compound, symmetry, case, method, remark, result
BaCaPb, Pnma, "indium-on-lead substitution, sublattice concentration 1/8", HSE06, doubtful, theoretical maximum gap around the Fermi energy 0.307 eV; theoretical energy gap between occupied and unoccupied states 0.307 eV
SrCa₂YPt, P4/mmm, "neutral yttrium self-interstitial, 30-atom supercell, referenced to the pure elements", PBEsol, "doubtful: the cell, or its vacuum, may be too small for this result", ΔE_f 0.13 eV
Hf₄Nb₂TiC₇, Imm2, "nitrogen-on-carbon substitution (site 3 of 7), sublattice concentration 1/14", PBEsol, -, electronic density of states near the Fermi level (within about 0.4 eV) 0.255 states/eV per atom
Rb₂AgCl₇(0 1 0), C2/m, d_slab = 13.7 Å, r²SCAN, -, theoretical lowest direct band-gap energy E_dir 0.864 eV
SnBiSe3, P21/m, "(010) surface, 4.0 Å film", LDA, -, E_vac − E_VBM 4.87 eV
Hf₄AuZnC₂, P6̄m2, -, PBEsol, -, lowest ω_opt(Γ) (< 0 if imaginary) 33.39 cm^-1
NpBr₃ (neptunium tribromide), P6₃/m, "(0001) surface plane, d_slab = 4.4 Å", HSE06, -, largest local magnetic moment (spin contribution) 3.767 Bohr magnetons
LiYbW₂O₈, P2/c, "neutral vacancy on the tungsten sublattice, supercell size: 48 atoms", PBEsol, -, average displacement of first-nearest-neighbor atoms away from the defect site -0.302 angstrom; greatest distance moved by any host atom 2.062 angstrom
Ta₃Mo₂(1 1 0), I4/mmm, d_slab = 9.1 Å, r²SCAN, -, work function Φ 4.70 eV
K2NaCdF6, I4/m, "(100) surface, 6.0 Å film", PBEsol, "doubtful: the average over energy may be far from the value at the Fermi level itself, and can even change the other way", electronic density of states near the Fermi level (within about 0.2 eV) 1.233 states/eV per atom
Zr₂Ta₂Rh(1 1 0), I4/mmm, d_slab = 4.7 Å, r²SCAN, -, electronic density of states near the Fermi level (within about 0.2 eV) 1.239 states/eV per atom
Pd₂TeSeO₆, Cm, -, rVV10, doubtful: the cell and its end members may not have kept one structure, formation energy referenced to the C2/m phases of PdSeO₃ and PdTeO₃ 13.13 meV/atom